Calculated properties

Pb7SSe2Te4 [P1, triclinic], Bi substituting for Te (site 4 of 4), 1 in 8 by r2SCAN meta-GGA (remark: doubtful: it includes the strain energy of another functional's geometry) → substitution energy 1.75 eV
G-phase Ti6Ni7Al16, neutral vacant Al site (12-fold site), 29-atom cell, from the pure elements by DFT-LDA (remark: doubtful: it includes the strain energy of another functional's geometry) → formation energy 2.54 eV
La2Se3 [P2_1/m, monoclinic], neutral interstitial La, 30-atom cell, Se-rich by SevenNet-0 (machine-learned potential) → formation energy 3.67 eV
Pb4SSeTe2(0 1 0) slab [Cm, monoclinic], 11.0 Å film by r2SCAN meta-GGA → computed Eg (direct) 0.942 eV
BaPtGaSn2 [I4mm, tetragonal], Sb substituting for Sn, 25% Sb by r2SCAN meta-GGA → unit cell dimension a 4.800 Å, c-axis length 10.96 Å, average bond length at the dopant site (4 nearest neighbors) 2.852 Å, change in average atomic volume 0.064 %
Rb4K2Fe2O5 [Cm, monoclinic] by LDA+U → maximum site-projected spin moment 3.554 μB
VRuAg2 [P4/nmm], neutral V-on-Ru antisite, 32-atom cell by DFT (PBEsol) → density of electronic states g(E) within roughly 0.4 eV on either side of the Fermi level 0.552 states/eV per atom
Ca3Mg2AgTl6Al3 [F222, orthorhombic] by DFT (PBEsol) → E_form -0.15 eV atom⁻¹
InGaS3 [P6_1, hexagonal], Hf substituting for In, 1 in 6 by HSE06 hybrid DFT (remark: doubtful: it includes the strain energy of another functional's geometry) → substitution energy -1.34 eV
AgAuGa2Se4 [I-4, tetragonal], Si substituting for Ga (site 1 of 2), 1 in 10 by vdW-DF-cx (remark: doubtful: it includes the strain energy of another functional's geometry) → substitution energy 1.50 eV
Mn2FePdNi2(1 1 0) slab [P4mm, tetragonal], 7.7 Å film by BEEF-vdW (remark: doubtful: it includes the strain energy of another functional's geometry) → E_surf 1.66 J m-2
PdCo3SiGe3 [Cm, monoclinic] by SevenNet-l3i5 (machine-learned potential) (remark: without LO-TO splitting) → ω_max(Γ) 425 1/cm
CoVO4 [C2/m, monoclinic] by r2SCAN meta-GGA → cell volume per atom 10.5 Å³/atom
SrRh2Sn2(1 0 0) slab [P4/nmm, tetragonal], 4.5 Å film by HSE06 hybrid DFT → density of electronic states g(E) within roughly 0.2 eV on either side of the Fermi level 0.361 states/eV per atom
ZnGa4Al5(1 1 0) slab [P2/m, monoclinic], 8.1 Å film by HSE06 hybrid DFT → computed band gap 0.00 eV
ScTe3, 2D form by r2SCAN meta-GGA → density of electronic states g(E) within roughly 0.4 eV on either side of the Fermi level 0.247 states/eV per atom
monoclinic LaTaO4 [P21/c], K substituting for La, 1 in 4 by optPBE-vdW (remark: doubtful: the cell isn't fully relaxed) → net spin magnetisation per cell 1.999 μB, maximum site-projected spin moment 0.266 μB
Ni7Li3Cu2 [Pmm2, orthorhombic] by MACE-MPA-0 (machine-learned potential) → bulk elastic modulus 111 GPa
NaPoSe2 [I41/amd], (101) surface, 10.7 Å film by EV93 → density of electronic states g(E) within roughly 0.2 eV on either side of the Fermi level 0.166 states/eV per atom
CoCuAl5 [R3m], (11-20) surface, 5.6 Å film by DFT (PBEsol) → E_surf 1.42 J m-2
Ta4NbV3W4Mo4 [Amm2] by PET-MAD-S 1.6 (machine-learned potential) → E_form -0.09 eV atom⁻¹
Y4Pd2Ag(10-11) slab [R-3m, rhombohedral], 8.4 Å film by BLYP → work function Φ 1.58 eV
NbPd5Ag2 [I4/mmm, tetragonal], Au substituting for Pd (next to 4 Ag, 2 Nb and 6 Pd), 1 in 20 by DFT (PBEsol) (remark: doubtful: it relaxed to a cell whose proportions differ from the given one's by over 8%) → substitution energy 0.21 eV
Zr2PtSi2(1 0 0) slab [Immm, orthorhombic], 7.6 Å film by DFT-LDA → computed band gap 0.00 eV
Bi2Sb2Se3Te3, S substituting for Se (3-fold site) in a sheet, 1 in 6 by r2SCAN meta-GGA → substitution energy 0.11 eV
Fe3Co2Pt [P-3m1], (10-10) surface, 10.5 Å film by HSE06 hybrid DFT → net magnetization 2.37 μB/atom
Hf3RhCo2Al3 [P-62m] by r2SCAN meta-GGA → E_form -0.63 eV atom⁻¹
PbHg4Se5 [Imm2, orthorhombic] by HISS → computed Eg (direct) 1.469 eV, hole effective mass (harmonic mean over directions) 1.372 m_e
CuMnSeTe [Cm, monoclinic], neutral Se on the Te site, 32-atom cell by HSE06 hybrid DFT → density of electronic states g(E) within roughly 0.4 eV on either side of the Fermi level 0.361 states/eV per atom, spin polarization near EF -3.10 %, net spin magnetisation per cell 0.481 μB, maximum site-projected spin moment 4.377 μB
CaZrMn4Si4 [P4/mmm], Al substituting for Si (site 2 of 2), 1 in 16 by PBEsol+DMFT → highest long-lived on-site d-electron moment in the paramagnetic (PM) phase 2.024 μB, maximum short-time (τ = 0) d-shell moment 2.642 μB
Sr2FeNbO6 [P21/c], neutral Sr-on-Nb antisite, 40-atom cell, from the pure elements by r2SCAN meta-GGA (remark: not the ground state; doubtful: it includes the strain energy of another functional's geometry) → formation energy 6.73 eV
PbGe2Br6 [R-3m, rhombohedral], neutral interstitial Ge, 36-atom cell by r2SCAN+rVV10 → largest displacement of a host atom 1.384 Å